DFT results

Cs4CuGe2O7 (P-1)
functional: HSE06
sizes of the largest moments within atomic spheres (Cu): 0.70 μB